First-principles data

Task: estimate the PBEsol result for I$_\text{S}$ in a sheet of InS (1 of 18 replaced).
Answer: unit-cell edge length a 3.879 Å, vertical distance between the top and bottom atoms 5.492 Å, average nearest-neighbor distance at the 3-coordinate dopant site 2.969 Å and relative change in area per atom 1.897 %